Calculated properties

Al$_{3}$YN$_{4}$ in No. 8, Ru$_\text{Al}$ center, ordered alloy, Wyckoff position 2a, coordinated by 4 N at an average distance of 1.95 Å
functional: DD-RSH-CAM
distance from the Ru atom to its nearest neighbour, N (charge +3): 1.82 Å
displacement of the Ru atom from the lattice site (charge +3): 0.18 Å
distance from the Ru atom to its nearest neighbour, N (charge +2): 1.89 Å
displacement of the Ru atom from the lattice site (charge +2): 0.18 Å
distance from the Ru atom to its nearest neighbour, N (charge +1): 1.93 Å
displacement of the Ru atom from the lattice site (charge +1): 0.15 Å

InAl7N8 in Cm, Ru on Al's site, an ordered alloy, on the 4b site with 4 N neighbours at a mean 1.90 Å
functional: DD-RSH-CAM
distance from the Ru atom to its nearest neighbour, N (charge 0): 2.01 Å
displacement of the Ru atom from the lattice site (charge 0): 0.11 Å
distance from the Ru atom to its nearest neighbour, N (charge -1): 2.13 Å
displacement of the Ru atom from the lattice site (charge -1): 0.04 Å
distance from the Ru atom to its nearest neighbour, N (charge -2): 2.23 Å
displacement of the Ru atom from the lattice site (charge -2): 0.13 Å